{"compound": "W3Rh", "space_group": "Immm", "system": "on the lattice of W3Ag", "method": "PBEsol+DMFT", "largest long-lived d-shell local moment in the paramagnetic state [μB]": 0.131, "maximum instantaneous local moment of a d shell [μB]": 1.293, "quasiparticle mass enhancement 1/Z": 1.062}
{"compound": "trigonal indium(I) selenide", "space_group": "#164", "method": "vdW-DF-cx", "atomic volume [Å³/atom]": 28}